Calculated properties

crystal & symmetry & system & method & result \\
\hline
Ru4CoNi3 & No. 44 & under 20 GPa & r2SCAN & electronic density of states near the Fermi level (within about 0.2 eV) 0.939 states/eV per atom; degree of spin polarisation around EF 3.68 %; maximum site-projected spin moment 1.577 μ_B \\
CoAg4Cu5 & No. 156 & - & SOGGA & electronic density of states near the Fermi level (within about 0.2 eV) 0.454 states/eV per atom; degree of spin polarisation around EF -31.13 %; maximum site-projected spin moment 1.719 μ_B \\
Zr3TiV2Ge4 & No. 38 & - & PBEsol & E_f -0.69 eV/atom \\
In2GaAlN4 & No. 38 & - & PBEsol & volume per atom 13.0 Å³ per atom \\